reduced-density amorphous InGaZnO4 (ρ = 5.53 g cm⁻³), Ga atom (bonded to 4 O; 3.88 Å from the defect) at an O vacancy (charge 0; the missing O was bonded to 1 In and 2 Ga; nearest metals Ga at 1.5 Å, In at 1.7 Å, Ga at 2.5 Å, Zn at 3.3 Å and In at 3.4 Å) by LAK on r²SCAN geometries (remark: such values missed their lab check; a learned potential made the glass) → NQCC C_Q for Ga-71 18.4 MHz
amorphous gallium-zinc oxide (5:1 Ga:Zn), Ga atom (bonded to 5 O and 1 H; to 4 O without the defect; 1.70 Å from the defect) at an O vacancy holding one H (charge -1; as H on metal; the missing O was bonded to 3 Ga; nearest metals Ga at 1.3 Å, Ga at 2.0 Å, Ga at 2.4 Å, Ga at 3.0 Å and Ga at 3.5 Å) by HSE06 on r²SCAN geometries (remark: such values missed their lab check; a learned potential made the glass; metals trap two of the electrons, and in HSE06 such forms are almost never as stable as charge +1) → NQCC C_Q for Ga-71 -23.4 MHz
amorphous In-Ga-Zn oxide (In:Ga:Zn = 3:1:1), Ga atom (bonded to 4 O at 1.79 to 1.90 Å) (the higher in coupling of 2 such), defect-free, quenched sample 4 by r²SCAN with semicore states (remark: such values missed their lab check; a learned potential made the glass) → NQCC C_Q for Ga-71 21.0 MHz
amorphous indium-gallium oxide (1:2 In:Ga), Ga atom (bonded to 4 O; 3.57 Å from the defect) at an O vacancy holding one H (charge -1; as H on metal; the missing O was bonded to 1 In and 3 Ga; nearest metals In at 2.0 Å, Ga at 2.1 Å, Ga at 2.2 Å, Ga at 2.4 Å and Ga at 3.2 Å) by LAK on r²SCAN geometries (remark: such values missed their lab check; a learned potential made the glass; metals trap two of the electrons, and in HSE06 such forms are almost never as stable as charge +1) → NQCC C_Q for Ga-71 16.9 MHz
a-InGaZnO (In:Ga:Zn = 1:3:2), Ga atom (bonded to 5 O; 3.79 Å from the defect) at an O vacancy (charge 0; the missing O was bonded to 1 In, 1 Ga and 2 Zn; nearest metals Ga at 1.5 Å, Zn at 1.5 Å, Zn at 2.3 Å, In at 2.7 Å and Ga at 3.4 Å) by LAK on r²SCAN geometries (remark: such values missed their lab check; a learned potential made the glass) → NQCC C_Q for Ga-71 -8.6 MHz
amorphous Ga-Zn oxide (Ga:Zn = 1:1), Ga atom (bonded to 4 O; 3.01 Å from the defect) at an O vacancy holding two H (charge 0; as two H on metals; the missing O was bonded to 2 Ga and 1 Zn; nearest metals Ga at 1.8 Å, Zn at 1.9 Å, Ga at 2.2 Å, Zn at 3.2 Å and Ga at 3.2 Å) by r2SCAN (remark: such values missed their lab check; a learned potential made the glass) → NQCC C_Q for Ga-71 15.0 MHz, asymmetry parameter η of the electric field gradient tensor 0.88
amorphous Ga2O3, Ga atom (bonded to 4 O; 3.79 Å from the defect) at an O vacancy holding one H (charge +1; as H on metal; the missing O was bonded to 3 Ga; nearest metals Ga at 1.8 Å, Ga at 1.9 Å, Ga at 2.4 Å, Ga at 3.3 Å and Ga at 3.6 Å) by HSE06 on r²SCAN geometries (remark: such values missed their lab check; a learned potential made the glass; the sign means little, as η is near 1) → NQCC C_Q for Ga-71 19.9 MHz
a-InGaZnO (In:Ga:Zn = 3:2:1), Ga atom (bonded to 4 O at 1.81 to 1.88 Å) (the higher in coupling of 2 such), quenched structure 2, no defects by HSE06 on r²SCAN geometries (remark: such values missed their lab check; a learned potential made the glass) → NQCC C_Q for Ga-71 29.0 MHz
amorphous indium-gallium oxide (1:1 In:Ga), Ga atom (bonded to 5 O at 1.85 to 2.11 Å), quenched structure 2, no defects by HSE06 on r²SCAN geometries (remark: such values missed their lab check; a learned potential made the glass) → NQCC C_Q for Ga-71 15.9 MHz
amorphous gallium-zinc oxide (2:1 Ga:Zn), Ga atom (bonded to 4 O; 2.70 Å from the defect) at interstitial H (charge -1; as a hydroxyl; nearest metals Ga at 2.4 Å, Zn at 2.4 Å, Ga at 2.7 Å, Ga at 2.9 Å and Ga at 2.9 Å) by LAK on r²SCAN geometries (remark: such values missed their lab check; a learned potential made the glass; metals trap two of the electrons, and in HSE06 such forms are almost never as stable as charge +1; includes a lasting rearrangement of the glass) → NQCC C_Q for Ga-71 -21.4 MHz
a-InGaZnO (In:Ga:Zn = 2:1:3), Ga atom (bonded to 4 O; to 5 O without the defect; 2.28 Å from the defect) at an O vacancy holding one H (charge +1; as H on metal; the missing O was bonded to 1 In, 2 Ga and 1 Zn; nearest metals Ga at 1.8 Å, Zn at 2.0 Å, Ga at 2.3 Å, In at 2.6 Å and In at 3.3 Å) by HSE06 on r²SCAN geometries (remark: such values missed their lab check; a learned potential made the glass) → NQCC C_Q for Ga-71 -28.5 MHz
amorphous indium-gallium oxide (3:1 In:Ga), Ga atom (bonded to 4 O at 1.82 to 1.87 Å), quenched structure 4, no defects by r2SCAN (remark: such values missed their lab check; a learned potential made the glass) → NQCC C_Q for Ga-71 9.2 MHz, asymmetry parameter η of the electric field gradient tensor 0.56